At the transition-state theory on optB88-vdW//r²SCAN+rVV10 (no better than guessing on published processes) level, the initial uptake of tris(acetylacetonato)ruthenium with no inhibitor on bare Ru(0001) as against amorphous Ta2O5 with 4.7 × 10¹⁴ OH/cm² (under 10 Pa of precursor) (remark: r2SCAN+rVV10 missed its lab check on sticking probabilities; first steps on ideal surfaces, not a film's selectivity; one patch of a glass that a learned potential made; the limits are for a further step that takes 1 s or no time; the slab has a lower form; this approach missed its lab check on selectivity; uptake on Ru(0001) may be too high) shows a minimum log10 ratio of the uptake rate on Ru(0001) to that on Ta2O5 at 250 °C of 0.0 and an upper bound for the uptake rate on Ru(0001) relative to that on Ta2O5, as log10, at 250 °C of 4.9.